Computed values

| Compound | Symmetry | Theory | Result |
|---|---|---|---|
| monoclinic Cu2AgF8 | P21/c | DFT-r2SCAN | mean Bader charge (Ag) 1.38 e; mean Bader charge (Cu) 1.59 e; mean Bader charge (F) -0.57 e |
| tetragonal GaPt2Mg3Li2 | P-4m2 | DFT-r2SCAN | mean Bader charge (Li) 0.84 e; mean Bader charge (Mg) 1.52 e; mean Bader charge (Pt) -3.12 e; mean Bader charge (Ga) 0.00 e |
| tetragonal Nb5Ge3 | - | DFT-r2SCAN | mean Bader charge (Nb) 0.71 e; mean Bader charge (Ge) -1.19 e |
| rhombohedral Ti3CoSe6 | R-3 | DFT-r2SCAN | mean Bader charge (Co) 0.65 e; mean Bader charge (Ti) 1.66 e; mean Bader charge (Se) -0.94 e |